Calculated properties

amorphous HfO<sub>2</sub> with 6.7 OH/nm², trimethylgallium adsorbed on a full inhibitor layer of (dimethylamino)trimethylsilane (bound by SiMe3(NMe2) + H* → SiC3H9* + C2H7N; 2.5 per nm²), less one molecule per cell,, in-plane cell area 1.19 nm² by HSE06-D3(BJ)//r2SCAN+rVV10 (remark: not checked against measurements; one patch of a glass that a learned potential made) -> E<sub>ads</sub> of the molecule (negative = bound) -1.16 eV
clean TiN (100) facet, bis(ethylcyclopentadienyl)ruthenium adsorbed on a full inhibitor layer of pentanenitrile (bound by BuCN → C5H8N* + ½ H2; 2.8 per nm²), less one molecule per cell,, in-plane cell area 1.78 nm² by rev-vdW-DF2//r2SCAN+rVV10 (remark: not checked against measurements; its electronic state is in doubt) -> E<sub>ads</sub> of the molecule (negative = bound) -1.25 eV
clean Ru(0001), Co(CO)3(NO) adsorbed on a full inhibitor layer of (dimethylamino)trimethylsilane (bound by SiMe3(NMe2) → SiC5H14N* + ½ H2; 1.9 per nm²), in-plane cell area 1.57 nm² by rev-vdW-DF2//r2SCAN+rVV10 (remark: not checked against measurements; it binds more strongly between the inhibitors) -> E<sub>ads</sub> of the molecule (negative = bound) -0.33 eV